Simulation summary

Compound & Space group & Theory & Energy of formation [eV/atom] \\
\hline
Sn$_{2}$Si$_{3}$C$_{4}$Ge & P1 & DFT (PBE) & 0.35 \\
ZnHfO3 & C2/m & DFT (PBE) & -2.65 \\